Computed values

| crystal | symmetry | functional | remark | ΔH_mix from the Im-3m end members Na and K [meV/atom] |
|---|---|---|---|---|
| KNa | Pm-3m, cubic | PBEsol | doubtful: it includes the strain energy of another functional's geometry | 18.20 |